[r2SCAN with HSE06 band edges] LaPd5/AlGaN2(0001) stack (remark: this method failed its lab check): electron barrier = 1.04 eV, hole barrier = 3.14 eV
[r²SCAN] Sb substituting for Si at the TiSi(111)/Si(001) interface, 1.12×10¹⁴ atoms/cm² (remark: an idealized interface; this method failed its lab check): shift of the electron barrier (doped less clean) = -0.11 eV
[r2SCAN+rVV10] PtSn(10-10) covered by molybdenum digermanide (001): work of separation = 2.24 J/m², shortest distance across = 2.41 Å, contact potential = -0.24 eV
[r²SCAN] GaAs/Ge(110) heterojunction with In replacing an interfacial Ge atom, 1.46×10¹⁴ atoms/cm²: segregation energy (from the interior of Ge) = -0.18 eV
[r2SCAN with HSE06 band edges] Yb3Ge5/gallium nitride (000-1) stack (remark: this method failed its lab check): electron barrier = 1.06 eV, hole barrier = 2.09 eV
[HSE06 + spin-orbit coupling] HgCdS (62.5% Hg)/HgMgS (43.75% Hg) interface on InP(001): electron barrier from the first layer into the second = 0.794 eV, hole barrier from the first layer into the second = 0.419 eV, calculated first layer's gap = 0.926 eV, calculated second layer's gap = 2.139 eV
[r2SCAN with HSE06 band edges] ScPd2Ga/silicon(110) stack (remark: this method failed its lab check): electron barrier = 0.54 eV, hole barrier = 0.58 eV
[r2SCAN+rVV10] indium arsenide (110) covered by cesium hexachlorostannate (110): work of separation = 0.14 J/m², shortest distance across = 3.16 Å, interface dipole = -0.09 eV
[r2SCAN+rVV10] gadolinium vanadate (110) covered by Cu2CdSiSe4(110): work of separation = 0.56 J/m², shortest distance across = 2.04 Å, interface dipole = -0.02 eV
[r2SCAN+rVV10] cadmium germanium arsenide (100) covered by palladium(II) selenide (001): work of separation = 1.05 J/m², shortest distance across = 2.39 Å, interface dipole = 0.92 eV
[r2SCAN+rVV10] aluminum(110) covered by lanthanum scandate (100) (remark: an idealized interface; this method failed its lab check): inverse interface capacitance with frozen ions = 0.3 m²/F, added equivalent oxide thickness with frozen ions = 0.1 Å
[r2SCAN+rVV10] lead polonide (100) covered by cubic gallium nitride (100): work of separation = 1.87 J/m², shortest distance across = 2.39 Å, interface dipole = -0.57 eV
[r2SCAN+rVV10] NaScO2(10-14) covered by indium arsenide (110): work of separation = 0.40 J/m², shortest distance across = 2.18 Å, interface dipole = 1.26 eV
[r2SCAN+rVV10] Fm-3m Co2FeAl(100) on Cmcm AgCuS(010): shortest distance across = 2.20 Å, interface dipole = -0.77 eV
[r²SCAN] Mo dopant on the interfacial Co site of the CoSi2(001)/Si0.5Ge0.5(001) contact, 1.62×10¹⁴ atoms/cm² (remark: a lone dopant may differ; an idealized interface; this method failed its lab check): shift of the electron barrier (doped less clean) = 0.10 eV
[r2SCAN with hybrid band edges] amorphous Y0.8Sc0.2O1.09N0.27 on GaN (remark: a learned potential made the glass; this method failed a lab check: barrier for electrons): electron barrier = 1.543 eV
[HSE06 with r2SCAN's spin-orbit shift] Mo0.25W0.75S2 on PtS2: calculated lower sheet's gap = 2.621 eV, calculated upper sheet's gap = 2.048 eV
[r2SCAN with HSE06 band edges] cadmium/aluminum phosphide (001) stack (remark: this method failed a lab check: a barrier's change between two contacts on one III–V crystal; this method failed a lab check: a barrier's change between two nitrides or other such compounds on Si or Ge): electron barrier = 1.22 eV, hole barrier = 1.04 eV
[r²SCAN] Sb replacing Ge or Si at the interface of SiO2 grown on Si0.75Ge0.25(001), 1.66×10¹⁴ atoms/cm² (remark: includes band bending; an idealized interface; this method failed its lab check): potential step from the dopant (rise of SiO2's bands against Si0.75Ge0.25's) = -0.65 eV
[r2SCAN+rVV10 with HSE06 band edges] manganese sulfide (100)/rhombohedral indium monoselenide (0001): valence offset (film less substrate) = 0.45 eV, conduction offset (film less substrate) = 2.15 eV
[r2SCAN+rVV10 with HSE06 band edges] I4/mmm XeF2(110) on I-43d Bi4Ge3O12(110): valence offset (film less substrate) = -0.85 eV
[r2SCAN+rVV10] Cd2GeAs4(100) covered by technetium(0001): shortest distance across = 2.44 Å, interface dipole = -0.35 eV
[r²SCAN] Zr5Ge3/aluminum antimonide (110) stack: interface energy = 1.00 J/m²
[r²SCAN] Ti2Cu3/InAlAs2(001) stack: interface energy = -0.23 J/m²
[r2SCAN+rVV10 with HSE06 band edges] AgYTe2(100)/gadolinium tantalate (11-1) (remark: 4f levels left out): valence offset (film less substrate) = 3.12 eV, conduction offset (film less substrate) = -1.05 eV
[r2SCAN+rVV10 with HSE06 band edges] InGaP2(100) [zincblende (110)]/HgCdO2(11-1): valence offset (film less substrate) = 1.41 eV, conduction offset (film less substrate) = 1.34 eV
[r2SCAN with HSE06 band edges] purple plague/silicon(001) stack (remark: this method failed its lab check): electron barrier = 0.75 eV, hole barrier = 0.36 eV
[r²SCAN] dimolybdenum boride/germanium(001) stack: interface energy = 1.54 J/m²
[a dielectric-dependent hybrid + spin-orbit coupling] β-(In0.125Ga0.875)2O3/β-AlGaO3 interface on β-Ga2O3(010): electron barrier from the first layer into the second = 1.287 eV, calculated first layer's gap = 4.846 eV, calculated second layer's gap = 6.116 eV
[r²SCAN] ZnSiAs2 (I-42d) (remark: a coarse k-mesh leaves it low): electronic permittivity = 10.2 [experiment: electronic permittivity = 10.308 (in the basal plane)]
[r2SCAN with HSE06 band edges] ruthenium diboride/SiGe(110) stack (remark: this method failed its lab check): electron barrier = 0.82 eV, hole barrier = 0.22 eV
[r2SCAN+rVV10] I-42d ZnSnSb2(110) on I-42d CuAlTe2(110), fit 3 (remark: this method missed its lab check): valence offset (film less substrate) = 0.42 eV, conduction offset (film less substrate) = -1.08 eV